DFT results

crystal & space group & case & theory & remark & result & observed \\
\hline
Mo4WAl & C2/m & - & EAM (force field) & - & K0 212 GPa & - \\
Cu3P & P63cm & As substituting for P, 1 in 6 & DFT-HSE06 & - & mean density of states in a window of roughly ±0.4 eV centred on EF 0.073 states/eV per atom & - \\
Ruddlesden–Popper Sr3Ti2O7 & - & point defect Lu_Sr (12-fold site), 1-in-6 replacement & optB88-vdW & - & calculated energy separation between the highest filled and lowest empty states 0.000 eV & - \\
GaAl4B3N8 & Cm & neutral point defect V_Al (site 4 of 4), 32-atom host supercell, chemical potentials taken from the elemental phases & PBEsol+D3(BJ) & doubtful: it includes the strain energy of another functional's geometry & formation energy 8.7 eV & - \\
sellaite (MgF2) & - & - & HISS & - & calculated largest energy gap near the Fermi level 10.72 eV; calculated energy separation between the highest filled and lowest empty states 10.72 eV & band gap = 12.2 eV \\
Pt2Cu(001) slab & Cmcm & thickness t = 3.9 Å & r2SCAN+SOC & - & mean density of states in a window of roughly ±0.2 eV centred on EF 1.070 states/eV per atom & - \\
Au2CuZn4(0001) slab & R-3m & thickness t = 13.6 Å & r2SCAN+SOC & - & surface formation energy 0.9 J/m² & - \\
Ni2AgCu5(110) slab & Pmm2 & thickness t = 6.2 Å & GAM & - & mean density of states in a window of roughly ±0.2 eV centred on EF 0.519 states/eV per atom & - \\
ScAgP2O7 & C2 & point defect Si_P, 1-in-6 replacement & DFT-r2SCAN & - & cell spin magnetic moment 1 Bohr magnetons; largest local magnetic moment (spin contribution) 0.246 Bohr magnetons & - \\
LiNbO3-type LiTaO3 & - & point defect Ba_Ta, 1-in-8 replacement & DFT-r2SCAN & doubtful: two programs disagree under PBEsol & substitutional energy 10.1 eV & - \\
Ca2AuAg & Fm-3m & - & DFT-r2SCAN & - & mean density of states in a window of roughly ±0.4 eV centred on EF 0.600 states/eV per atom & - \\
AgZn2BO4 & I-42m & - & DFT-PBEsol & - & lowest ω_opt(Γ) (< 0 if imaginary) 75.55 cm^-1 & - \\